Simulation summary

clean Co(0001), N atom (in C5H16NSi2; bonded to H and 2 Si, and to Co of the surface) of reacted SiMe3(NHSiMe3) (split into C5H16NSi2 (on Co) and CH3 (on Co)), adsorption density 0.68 nm⁻² by r2SCAN ΔSCF on r2SCAN+rVV10 geometries (remark: its lab check passed, but had no case like this; other products may be lower) => core-level N 1s binding energy (from the Fermi level, calibrated to one measured line) 397.76 eV
HfO$_{2}$($\bar{1}$11) (monoclinic, hydroxylated, 2.3 terminal OH + 2.3 bridging OH + 2.3 H$_{2}$O per nm²), N atom (in C6H18N3Zr; bonded to 2 C and Zr; one of 2 alike) of the adsorbed product of the step O-H* + Zr(NMe2)4 → O-Zr(NMe2)3* + HNMe2, adsorption density 0.76 nm⁻² by r2SCAN ΔSCF on r2SCAN+rVV10 geometries (remark: its lab check passed, but had no case like this; the product may have lower forms) => core-level N 1s binding energy (from the vacuum level of the adsorbate-free surface, calibrated to one measured line) 402.51 eV
hydroxylated α-cristobalite SiO$_{2}$(101) (single silanols, 4.9 OH/nm²), N atom (in C4H11GaN2; bonded to 2 C and Ga; accepting an H bond from O; one of 2 alike) of the adsorbed product of the step O-Ga(NMe2)2* + H → O-Ga(NMe2)(NMeCH2)* + H2 (earlier: Ga(NMe2)3 monomer binds at O-H and loses NMe2 as HNMe2), adsorption density 0.61 nm⁻² by PBEsol ΔSCF on r2SCAN+rVV10 geometries (remark: its lab check passed, but had no case like this; the product may have lower forms) => core-level N 1s binding energy (from the vacuum level of the adsorbate-free surface, calibrated to one measured line) 404.47 eV
β-Si3N4(0001) with 6.0 NH2 and 6.0 NH per nm², surface N atom (bonded to H and Si, and to Si of the adsorbate; donating an H bond to N; level with the adsorbate-free surface's top heavy atom) beside the adsorbed product of the step N-SiH(NMe2)2* + N2H4 → N-SiH(NMe2)(NHNH2)* + HNMe2 (earlier: SiH(NMe2)3 binds at N-H and loses NMe2 as HNMe2), coverage 0.67 per nm² by r2SCAN ΔSCF on r2SCAN+rVV10 geometries (remark: its lab check passed, but had no case like this; the product may have lower forms) => core-level N 1s binding energy (from the vacuum level of the adsorbate-free surface, calibrated to one measured line) 401.34 eV, core-level N 1s binding-energy shift (relative to the substrate's own line) 0.92 eV, initial-state part of the N 1s shift (relative to the substrate's own line) 0.47 eV, final-state (screening) part of the N 1s shift (relative to the substrate's own line) 0.45 eV